At the RPBE level, CaYPt4Si4 (P4mm) shows a RPBE adsorption energy of H of -0.29 eV.